First-principles data

| Crystal | System | Functional | Remark | Initial-state In 1s core-level shift (CLS) from the mean In binding energy in the defect-free film [eV] | Initial-state ΔBE(In 1s) vs. the same atom without the defect [eV] |
|---|---|---|---|---|---|
| amorphous InGaZnO4 of low density (5.53 g/cm³) | In atom (bonded to 5 O; 2.54 Å from the defect) at interstitial H (charge +1; as a hydroxyl; nearest metals In at 2.5 Å, Zn at 2.6 Å, Zn at 2.8 Å, Ga at 2.9 Å and Zn at 3.2 Å) | r2SCAN | not checked against measurements; a learned potential made the glass; without the cell's charged background, about 0.2 eV higher per unit of positive charge; with the core hole its sign may differ | 0.45 | 0.25 |